Computed values

## ZnInGaO4 (R3m, rhombohedral), platinum interstitial defect (Pt_i)
r2SCAN with HSE06 band edges results
remark: a further charge may be stable; a lower state may be missing
lowest stable charge state: 0.00 e

## beta-Si3N4, silicon-silicon pair (SiN–SiN), charge -1, spin 1/2, on the N site with 3 Si at a mean 1.73 Å and the N site with 3 Si at a mean 1.73 Å, about C1 symmetry, nucleus: Si with 3 N at 1.75 to 1.81 Å and 1 Si at 2.17 Å, with the most spin
PBEsol on HSE06 geometries results
remark: this charge is never the stable one; the isotropic part lacks core polarization
²⁹Si isotropic hyperfine coupling constant: -93.0 MHz
anisotropic HF interaction constant b for ²⁹Si (defined by A∥ = a + 2b): -16.5 MHz

## a 4-atom Al cluster on bare TaC(100), unreacted with the surface
RPBE results
remark: the same calculation in r2SCAN+rVV10 missed its lab check
energy change on going from the flat-lying to the heaped or upright form: 0.87 eV

## glassy Si4O5N2, reaction Si-O + HBr → Si-Br + H-O of one molecule with one Si-O bond, one site selected for a low-lying transition state and product, d(Si–O) = 1.64 Å, ∠Si–O–Si = 94°, attacked Si with 3 O and 1 N neighbors, leaving O with 2 Si
r2SCAN+rVV10 results
remark: not checked against measurements; a learned potential made the glass
pre-reactive complex energy relative to the separated reactants (free molecule and empty glass): -0.43 eV